Computed values

Within r2SCAN+U, RbV2(PO4)3 in C2 is found to have a ΔEf of -2.52 eV/atom.
Within r2SCAN+rVV10, LaGaBi2 in P6/mmm is found to have a density of states at the Fermi energy including spin-orbit interaction of 0.28 per eV per atom.